First-principles data

Compound & System & Theory & Remark & Result \\
\hline
initially clean Cu(110) with 11.2 Br atoms added per nm² & recoil ejection of Br from the surface, 0.72 nm² slab at 0 K, Br launched along the outward normal from 2.79 Å below the top atom, 4 bonds to substrate Cu & RPBE on r2SCAN geometries & the same calculation in r2SCAN missed its lab check on differences between elements' cohesive energies & frozen-atom removal energy (to take neutral Br far away with every atom frozen) 2.42 eV \\
Si(111), with one H on each top Si atom, then modified (added HF: 3.5 per nm²) & recoil ejection of SiH2F from the surface, kick along the outward normal to the group SiH2F as a whole, which has 1 Si-Si bond to the surface and whose Si lies 0.64 Å below the highest atom, 1.15 nm² cell at 0 K & PBEsol on r2SCAN geometries & the same calculation in r2SCAN missed its lab check on differences between elements' cohesive energies & frozen-atom removal energy (to take neutral SiH2F far away with every atom frozen) 3.12 eV \\